## MgSe4Zn3 [P-43m], boron interstitial, an ordered alloy, with the pure elements as reservoirs
HSE06 hybrid DFT results
remark: a lower state may be missing; not checked against measurements
formation energy (E_F = E_g/2): 3.80 eV
energetically most favorable charge state, Fermi level halfway between VBM and CBM: 1 e
formation energy E_f of the defect with charge +3 for a Fermi level at the top of the valence band: 0.45 eV
formation energy E_f of the defect with charge +1 for a Fermi level at the top of the valence band: 2.48 eV
formation energy E_f of the defect with charge 0 for a Fermi level at the top of the valence band: 4.65 eV
formation energy E_f of the defect with charge -1 for a Fermi level at the top of the valence band: 6.98 eV